Calculated properties

When the transition state of neutral hydrolysis of the In-N bond in In(OH)2(H2O)-NHIn(OH)2(H2O) (InN cluster) in aqueous solution (3 further explicit waters, in pure water, hydrolysis; at this point: In-N breaks and H transfer) is calculated with ωB97M-V/SMD//B3LYP-D4, the In-N Wiberg bond order (bond to the leaving group) is 0.12, the IAO charge on the central In atom is 1.56 e and the IAO charge on the leaving N is -1.02 e.